Computed values

crystal  space group  case  theory  result
In3AlGa2P3As3  No. 157  +1% isotropic strain within the (0001) plane  GGA-PBE  ΔE vs. the undeformed cell 1.976 meV atom⁻¹; avg. in-plane stress (+ = tension) 1.245 GPa
TiSi3O8  No. 71  -  GGA-PBE  ε(0) 31.3